First-principles data

crystal  system  functional  remark  result
V_Ga near the HfO2/GaN(0001) interface  3.5 Å into the GaN from interface 1 (Ga-face (0001) GaN against HfO2), site bonded to 4 N  HSE06  one site in one model; the defect moves or rebonds away from this site; includes a wider rearrangement of the stack; this method missed its lab check  defect transition level above the valence band of GaN for charge +3 → +2, without lattice relaxation after the transition 2.40 eV; E(q = +2, geometry of q = +3) − E(q = +2, relaxed geometry) 1.08 eV; defect transition level above the valence band of GaN for charge +2 → +3, without lattice relaxation after the transition 0.29 eV; E(q = +3, geometry of q = +2) − E(q = +3, relaxed geometry) 1.03 eV; mass-weighted atomic displacement on charge capture or emission, ΔQ (+3/+2) 2.9 amu^½ Å
interstitial hydrogen near the interfaces of Si3N4 with the two polar faces of GaN  2.5 Å into GaN from interface 2, N face (000-1) of GaN against Si3N4, bonded to 1 N at charge +1 and to 2 Ga at charge -1  HSE06  one site in one model; a metastable level; the H stays a proton, with its electrons on the stack's own atoms; this method missed its lab check; includes rebonding  defect transition level above the valence band of GaN for charge -1 → 0, without lattice relaxation after the transition 0.86 eV; E(q = 0, geometry of q = -1) − E(q = 0, relaxed geometry) 1.94 eV; mass-weighted atomic displacement on charge capture or emission, ΔQ (0/-1) 10.4 amu^½ Å
gallium vacancy in the vicinity of the interface between a pseudomorphic Al0.25Ga0.75N layer and GaN(0001)  6.2 Å into the GaN from interface 1 (Ga-face (0001) GaN against Al0.25Ga0.75N), site bonded to 4 N  HSE06  one site in one model; a metastable level; the defect moves or rebonds away from this site; this method missed its lab check; includes rebonding  defect transition level above the valence band of GaN for charge +3 → +2, without lattice relaxation after the transition 2.15 eV; E(q = +2, geometry of q = +3) − E(q = +2, relaxed geometry) 1.26 eV; defect transition level above the valence band of GaN for charge +2 → +3, without lattice relaxation after the transition -0.21 eV; E(q = +3, geometry of q = +2) − E(q = +3, relaxed geometry) 1.10 eV; mass-weighted atomic displacement on charge capture or emission, ΔQ (+3/+2) 13.5 amu^½ Å